| Compound | System | Method | Remark | log10 of the rate constant in s⁻¹ at 400 °C | log10 of the rate constant in s⁻¹ at 600 °C | log10 of the rate constant in s⁻¹ at 800 °C | log10 of the rate constant in s⁻¹ at 1000 °C |
|---|---|---|---|---|---|---|---|
| otherwise bare Si(001)-(2×1) | reaction PHC(CH3)3* → PC(CH3)3* + H* (decomposition of an adsorbed fragment; the group's H moves to a surface Si atom that is three or more bonds from its site, and its P atom bonds to a surface Si atom that is two bonds from its site) at the two atoms of one dimer (Si-PHC(CH3)3 and Si-H), slab model with a 2.36 nm² lateral cell | transition-state theory on rev-vdW-DF2//r2SCAN+rVV10 | r2SCAN+rVV10 missed its lab check on barriers | 6.5 | 8.0 | 8.9 | 9.5 |